Simulation summary

crystal; system; functional; remark; result
conversion of NH* + O* to OH* + N* over PtSi(011) with Si termination (b the shortest axis, c the longest); -; RPBE//rev-vdW-DF2; "the surface itself rearranges; the barrier may be too low, as DFT didn't follow the whole path"; transition-state energy relative to the separately adsorbed reactants 1.16 eV
gaseous RhCp(PF3); name: (cyclopentadienyl)(trifluorophosphine)rhodium; ωB97M-V//ωB97X-D3(BJ); -; "rhodium 4d content of the orbital containing the added electron in the relaxed negative ion 64 %; carbon 2p content of the orbital containing the added electron in the relaxed negative ion 24 %; phosphorus 3p content of the orbital containing the added electron in the relaxed negative ion 7 %; rms radius of the anion orbital holding the extra electron after geometry relaxation 1.7 Å"
zinc-blende aluminum phosphide; F-on-P substitution (FP), charge +2, F relaxed off the site, no free-carrier scattering, 1e20 defects/cm³; PBEsol (partly with r²SCAN force constants) + T-matrix and Boltzmann transport; "the same calculation in r2SCAN missed its lab check on dopants that give free carriers; the defect's scattering is probably a little low"; "mode-averaged phonon-defect scattering rate at ν = 1 THz 0.56 ns⁻¹; mode-averaged phonon-defect scattering rate at ν = 1.5 THz 3.6 ns⁻¹; mode-averaged phonon-defect scattering rate at ν = 2 THz 16 ns⁻¹; mode-averaged phonon-defect scattering rate at ν = 3 THz 150 ns⁻¹; mode-averaged phonon-defect scattering rate at ν = 4 THz 120 ns⁻¹; mode-averaged phonon-defect scattering rate at ν = 6 THz 150 ns⁻¹"
SiMe4 adsorbed on bare Ge(100), with buckled dimers (p(2×2)); coverage 0.78 per nm², intact; ωB97M-V//r²SCAN+rVV10; the same calculation in r2SCAN+rVV10 missed its lab check; electronic adsorption energy ΔE_ads, exothermic negative -0.58 eV